Calculated properties

We ran HSE06 on the Si–F complex (Si_C–F_i) in 4H-SiC (4H polytype, charge 0, spin 1/2, on the hexagonal site of C, about Cs symmetry, nucleus: Si with 3 C at 1.87 to 1.88 Å and 1 Si at 2.18 Å, 2.18 Å from the atom with the most spin, mean of 2 alike) (remark: this charge is never the stable one; the isotropic part lacks core polarization) and found that its ²⁹Si isotropic hyperfine coupling constant is -4.46 MHz and its axial spin-dipolar term b of the ²⁹Si A-tensor (A∥ = a_iso + 2b) is -2.99 MHz.